BeZrIrAl [P-43m] by r2SCAN → mass density 8.805 g/cm^3, mean distance to the closest neighbouring atom 2.561 Å, a-axis lattice constant 6.223 Å
Ti2Si2CrC5 [P3m1] by r2SCAN → mass density 3.753 g/cm^3, mean distance to the closest neighbouring atom 1.937 Å, a-axis lattice constant 3.190 Å, lattice constant c 13.25 Å, Cr-site bond length averaged over the 4 nearest neighbours 1.963 Å
Ti4CrCu3 [P4/mmm] by PBEsol → mass density 6.486 g/cm^3, mean distance to the closest neighbouring atom 2.609 Å, a-axis lattice constant 3.012 Å, lattice constant c 12.25 Å, Cu-site bond length averaged over the 8 nearest neighbours 2.645 Å
Hf2Zr2Pt3Au [P1] by r2SCAN → mass density 14.34 g/cm^3, mean distance to the closest neighbouring atom 2.725 Å, a-axis lattice constant 7.064 Å, b-axis lattice constant 7.064 Å, lattice constant c 7.074 Å
MnNi4Au [P-1] by PBEsol (remark: not the ground state) → mass density 11.44 g/cm^3, mean distance to the closest neighbouring atom 2.484 Å, a-axis lattice constant 3.533 Å, b-axis lattice constant 4.412 Å, lattice constant c 5.219 Å, Ni-site bond length averaged over the 12 nearest neighbours 2.554 Å
Mg3HgSe4 [Pmm2] by PBEsol → mass density 4.562 g/cm^3, mean distance to the closest neighbouring atom 2.580 Å, a-axis lattice constant 4.254 Å, b-axis lattice constant 8.460 Å, lattice constant c 5.961 Å, Mg-site bond length averaged over the 4 nearest neighbours 2.571 Å
Au3AlSbAs [P2_1/m] by PBEsol → mass density 11.56 g/cm^3, mean distance to the closest neighbouring atom 2.642 Å, a-axis lattice constant 7.155 Å, b-axis lattice constant 4.088 Å, lattice constant c 8.288 Å, angle β between the conventional lattice vectors a and c 105.1 degrees
Si [I4/mmm] by PBEsol → mass density 3.295 g/cm^3, mean distance to the closest neighbouring atom 2.579 Å, a-axis lattice constant 3.313 Å, lattice constant c 2.579 Å, Si-site bond length averaged over the 14 nearest neighbours 2.843 Å; vs observed: Si (Fd-3m): density = 2.33 g/cm³ (bulk)
TiPtO4 [Immm] by PBEsol → mass density 7.997 g/cm^3, mean distance to the closest neighbouring atom 1.952 Å, a-axis lattice constant 6.466 Å, b-axis lattice constant 6.469 Å, lattice constant c 12.19 Å
NiGe2SeTe2 [I4/mmm] by r2SCAN (remark: not the ground state; doubtful) → mass density 6.622 g/cm^3, mean distance to the closest neighbouring atom 2.596 Å, a-axis lattice constant 4.051 Å, lattice constant c 16.45 Å, Ni-site bond length averaged over the 6 nearest neighbours 2.755 Å
MnCo2Fe8 [C2/m] by PBEsol → mass density 8.594 g/cm^3, mean distance to the closest neighbouring atom 2.412 Å, a-axis lattice constant 14.26 Å, b-axis lattice constant 2.776 Å, lattice constant c 6.273 Å, angle β between the conventional lattice vectors a and c 105.4 degrees
PuIn3 [Pm-3m] by PBEsol (remark: not the ground state) → mass density 10.17 g/cm^3, mean distance to the closest neighbouring atom 3.239 Å, a-axis lattice constant 4.581 Å, In-site bond length averaged over the 12 nearest neighbours 3.239 Å; vs observed: density = 9.9 g/cm³ (partially ordered AuCu3 type, X-ray), a = 4.61 Å (Cu3Au type)